Calculated properties

ordered In0.5Ga0.5As0.25P0.75 in Pm was studied in HISS, where its average volume per atom equals 23.1 A^3/atom.
NbTa2AsP2 in Amm2 was studied in HSE06, where its DOS within ~0.2 eV of EF equals 0.132 states/eV per atom, its modulus of rigidity (Hill average) equals 132.2 GPa, its modulus of elasticity (Hill average) equals 326.5 GPa, its isotropic Poisson ratio (VRH) equals 0.235, its isotropic aggregate VP equals 6.138 km/s and its polycrystalline transverse sound velocity equals 3.614 km/s.
ordered In0.625Ga0.375Sb in R3m was studied in r²SCAN, where its computed energy band gap equals 0.00 eV.
Within SevenNet-0 (machine-learned potential), Al8PdTi2 in P4/mmm is found to have a c44 of 25.38 GPa, an isotropic Poisson ratio (VRH) of 0.400, an isotropic aggregate VP of 5.827 km/s, a polycrystalline transverse sound velocity of 2.384 km/s and a Debye temperature from elastic constants of 317.2 K.